DFT results

1. an adatom of Pt on free-standing monolayer 1T-ZrS2: dielectric-dependent range-separated hybrid r2SCAN lowest-energy charge state for a mid-gap Fermi level 0.00 e, upper limit of the stable charge-state range 2 e, lowest accessible stable charge state q -1 e
2. Si(100)-(2×1), with one NH2 and one H on each dimer, and every NH2 on the same side of the row, C atom (in C5H2F6O2; bonded to 3 F and C; one of 2 alike) of reacted hexafluoroacetylacetone (enol) (inserted into a surface Si-Si bond), coverage 0.85 per nm²: PBEsol ΔSCF on r2SCAN+rVV10 geometries (remark: not checked against measurements; other products may be lower; less sure, as electrons probably drifted into a level that the hole pulls down) core-level C 1s binding-energy shift relative to C bonded to 3 F and C in gaseous Hhfac, a mean over 2 such atoms -2.13 eV
3. amorphous InZnO_x (In/Zn = 5/1), O atom (neighbours In at 2.09 Å (which has 5 O), In at 2.11 Å (6 O), In at 2.17 Å (6 O), In at 2.40 Å (7 O); 3.95 Å from the defect) at interstitial H (charge -1; as H on metal; nearest metals In at 1.8 Å, In at 1.9 Å, Zn at 2.2 Å, Zn at 3.5 Å and In at 3.5 Å): LAK ΔSCF on r2SCAN geometries (remark: not checked against measurements; a learned potential made the glass; usually not the lowest form at this charge; without the cell's charged background, about 0.2 eV higher per unit of positive charge) XPS chemical shift ΔEb of the O 1s level relative to its mean in the defect-free film -0.49 eV
4. Re_n (n = 3) on O-precovered W(110) (½ ML O in threefold hollows, 2×1 periodicity), lowest form found, including any reaction with the surface: r2SCAN+rVV10 (remark: this method missed its lab check; it reacts with the surface, and a lower structure may well be missing) energy gain per atom on clustering of isolated adatoms (positive if clustering is favourable) 1.53 eV, energy per atom relative to the bulk metal 1.68 eV, energy released per atom on forming the adsorbed cluster from free gas-phase atoms (positive if exothermic) 6.28 eV
5. bare monoclinic ZrO2(001), surface O atom (bonded to 2 Zr, and to Mo of the adsorbate; 0.4 Å above the adsorbate-free surface's top heavy atom; one of 2 alike) beside reacted MoO2Cl2 (split into ClMoO2 (on O and Zr) and Cl (on Zr)), coverage 0.93 per nm²: r2SCAN on r2SCAN+rVV10 geometries (remark: the surface is metastable, as it has a lower form; other products may be lower) atoms-in-molecules (AIM) charge on O in the ground state -1.19 e, q_Bader(O) with the core hole (hole charge included) -0.78 e, peak-to-peak variation of the initial-state oxygen 1s shift among like atoms 0.13 eV
6. In-Ga-Zn oxide (amorphous, 2:3:1 metal atomic ratio), O atom (bonded to 1 In and 2 Ga at 1.85 to 2.22 Å), defect-free, quenched sample 8: r2SCAN (remark: such values missed their lab check; a learned potential made the glass) electric quadrupole coupling constant C_Q of the O-17 nucleus 4.53 MHz, EFG tensor asymmetry 0.56
7. Zn4SeS3 (P-43m), Ge on Se's site, an ordered alloy: HSE06 photoluminescence linewidth at 300 K for recombination of a valence-band hole with the defect in charge state -1 0.39 eV
8. H2* + I* ⟶ HI* + H* over the Si termination of HfSi(210) (axes b < c < a): harmonic transition-state theory on rev-vdW-DF2 (remark: this method missed its lab check on barriers) log10(kf/s⁻¹) at 200 °C, per site at unit coverages -1.9, log10(kf/s⁻¹) at 300 °C, per site at unit coverages 0.5, log10(kf/s⁻¹) at 400 °C, per site at unit coverages 2.2, base-10 logarithm of the per-site reverse rate constant in s⁻¹ at 300 °C and unit coverages 11.0
9. one Pb atom on free-standing monolayer 1T-HfSe2 with one Se vacancy in the upper face: r2SCAN+rVV10 (remark: not checked against measurements; may not be converged; assumes that the spin changes freely) ΔE‡ for downward passage through the sheet, relative to the landing site on the upper face 3.98 eV, energy barrier for penetration through the sheet from below, measured from the landing site 2.63 eV
10. near-interfacial V_O center in the SiO2 (amorphous)/β-Ga2O3(-201) stack, 0.4 Å into the amorphous SiO2 from interface 1, total charge 0, reaction: the O vacancy + H2 → 2 H on its cations: RPBE + transition-state theory with a kT/h prefactor (remark: one path at one site in one model; not checked against measurements) log₁₀ of the forward reaction rate (s⁻¹) including zero-point energy at 125 °C 6.7, log₁₀ of the forward reaction rate (s⁻¹) including zero-point energy at 400 °C 9.5, log10 kr (s⁻¹, ZPE-corrected, T = 125 °C) -18.4, log10 kr (s⁻¹, ZPE-corrected, T = 400 °C) -5.4
11. amorphous GaZnO_x (Ga/Zn = 2/1), O atom (of a hydroxyl; neighbours Zn at 1.91 Å (which has 4 O), Ga at 2.03 Å (5 O); H at 0.974 Å; 0.97 Å from the defect) at interstitial H (charge +1; as a hydroxyl; nearest metals Zn at 2.4 Å, Zn at 2.5 Å, Ga at 2.6 Å, Zn at 2.7 Å and Ga at 3.0 Å): r2SCAN with a full core hole (remark: such values missed their lab check; a learned potential made the glass; includes a lasting rearrangement of the glass) shift in the O K-edge absorption threshold with respect to the same atom without the defect 1.30 eV, ΔE_centroid (O K-edge XAS, relative to the same atom without the defect) 0.58 eV
12. zircon-type hafnium orthosilicate, pair made of B on the Si site and an interstitial H atom, charge +1, spin 1/2, about C1 symmetry, nucleus: O with 1 B at 1.42 Å and 2 Hf at 2.15 to 2.22 Å, 2.49 Å from the atom with the most spin: DD-PBE0 on HSE06 geometries ¹⁷O hyperfine coupling (Axx + Ayy + Azz)/3 -4.12 MHz, ¹⁷O dipolar hyperfine coupling T (A∥ = a_iso + 2T) -6.75 MHz, ¹⁷O quadrupole coupling constant -4.15 MHz, net spin within the atom's Voronoi cell 0.036 electrons